Calculated properties

compound; space group; theory; result
PtVSe4; Cm, #8; r2SCAN+rVV10; "me* at 2° from c 0.51 m0; electron effective mass along b 0.85 m0; effective electron mass at 2° to the a* axis 7.7 m0"
chalcopyrite LiGaTe2; I-42d; r2SCAN+rVV10; "conduction-band effective mass parallel to the ab plane 0.64 m0; effective electron mass in the c direction 0.55 m0"
C6H4ClN3O4; P21, #4; r2SCAN+rVV10; "electron mass parallel to the a-axis 8.3 m0; electron effective mass along b 12 m0"
CsAg2AuS2; C2/m, #12; r2SCAN+rVV10; "effective mass of electrons at an angle of 5° to [101] 0.40 m0; electron effective mass along b 0.58 m0; effective mass of electrons at an angle of 30° to [10−1] 0.73 m0"
C20H16N2O8; P-1; r2SCAN+rVV10; "electron effective mass at 17° from the b axis 1.9 m0; effective electron mass at 20° to the a* axis 3.0 m0"
Na2ErYS4; P2/m, #10; r2SCAN; "electron effective mass at 5° from the a axis 0.52 m0; electron effective mass along b 0.53 m0; electron effective mass in a direction tilted 5 degrees from the perpendicular to the ab plane 0.77 m0"
Na3DyBr6; R3, #146; r2SCAN+rVV10; "conduction-band effective mass parallel to the ab plane 2.7 m0; effective electron mass in the c direction 14 m0"
Fr3MoF8; I-42m; r2SCAN+U; "conduction-band effective mass parallel to the ab plane 4.2 m0; effective electron mass in the c direction 3.4 m0"
Sr2FeO4; P21/c, #14; r2SCAN+U; "electron effective mass in a direction tilted 8 degrees from the perpendicular to the ab plane 11 m0; electron effective mass along b 49 m0"
C12H10Cl2CsN2O4; P-1; r2SCAN+rVV10; "electron mass parallel to the a-axis 0.61 m0; electron effective mass along b 36 m0"
CaMnTi(PO4)3; Cc, #9; r2SCAN+U; "electron effective mass perpendicular to the bc plane 0.78 m0; effective electron mass in the c direction 2.0 m0; electron effective mass along b 2.0 m0"
Pb2NpTeO8; P21/c, #14; r2SCAN; "me* at 8° from c 4.7 m0; electron effective mass along b 4.8 m0; effective electron mass at 8° to the a* axis 40 m0"
C13H14Cl2N2O2RuS; P-1, #2; r2SCAN+rVV10; "electron effective mass at 7° from the a axis 9.3 m0; effective mass of electrons at an angle of 9° to [111] 15 m0"
Li4FeNbTe2O12; P1, #1; r2SCAN+U; "electron effective mass at 25° from the b axis 0.93 m0; effective mass of electrons at an angle of 27° to [1−11] 1.0 m0; effective mass of electrons at an angle of 16° to [10−1] 1.1 m0"
BaCu4TiO(PO4)4; P4212, #90; r2SCAN; "conduction-band effective mass parallel to the ab plane 6.8 m0; effective electron mass in the c direction 48 m0"
K3NaP2O6F2; P-3m1, #164; r2SCAN; "conduction-band effective mass parallel to the ab plane 0.57 m0; effective electron mass in the c direction 0.47 m0"
Na2BeSnAs2; P3m1, #156; r2SCAN; "conduction-band effective mass parallel to the ab plane 0.43 m0; effective electron mass in the c direction 0.41 m0"
BaSb2S4; Cmcm, #63; r2SCAN+rVV10; "electron mass parallel to the a-axis 0.19 m0; electron effective mass along b 0.28 m0; effective electron mass in the c direction 1.4 m0"
Ru(Se2O5)(SeO4); Cc; r2SCAN; "electron effective mass at 18° from the a axis 4.4 m0; electron effective mass in a direction tilted 18 degrees from the perpendicular to the ab plane 10 m0; electron effective mass along b 11 m0"
NaMg2InF8; Cmmm, #65; r2SCAN; "electron effective mass along b 0.62 m0; electron mass parallel to the a-axis 0.66 m0; effective electron mass in the c direction 0.73 m0"
SrUTaO6; P-31c, #163; r2SCAN+U; conduction-band effective mass parallel to the ab plane 8.1 m0
Y3Ga5ZrO14; P321, #150; r2SCAN; "conduction-band effective mass parallel to the ab plane 0.50 m0; effective electron mass in the c direction 0.35 m0"
Ni2GeF8; C2/m, #12; r2SCAN+U; "electron effective mass along b 3.5 m0; me* at 9° from c 5.5 m0; effective electron mass at 9° to the a* axis 21 m0"
MgNi2F6; P-31m, #162; r2SCAN+U; conduction-band effective mass parallel to the ab plane 33 m0
K2AgLaBr6; P21/c, #14; r2SCAN+rVV10; "electron effective mass along b 17 m0; effective electron mass at 23° to the a* axis 50 m0"
WMoSe2S2; P-3m1, #164; r2SCAN+rVV10; conduction-band effective mass parallel to the ab plane 0.29 m0
TlPbMnCl5; C2/c; r2SCAN+U+rVV10; "electron effective mass along b 0.80 m0; effective mass of electrons at an angle of 6° to [101] 1.1 m0; effective mass of electrons at an angle of 11° to [10−1] 2.1 m0"
C14H10Cl4Fe2N8; P21/c, #14; r2SCAN+rVV10; effective electron mass in the c direction 9.4 m0
C20H18Fe3N4O18; P-1; r2SCAN+rVV10; "effective mass of electrons at an angle of 3° to [111] 2.7 m0; effective mass of electrons at an angle of 17° to [1−11] 36 m0"
NaPb2AlF8; P-1; r2SCAN; "effective mass of electrons at an angle of 14° to [1−10] 0.66 m0; effective mass of electrons at an angle of 24° to [110] 1.0 m0; me* at 19° from c 1.3 m0"
Fe7Ti3O15; Cc; r2SCAN+U; "electron effective mass along b 6.7 m0; electron mass parallel to the a-axis 13 m0"
Sr3SnS4; Pmm2, #25; r2SCAN+rVV10; "effective electron mass in the c direction 0.15 m0; electron mass parallel to the a-axis 0.32 m0; electron effective mass along b 43 m0"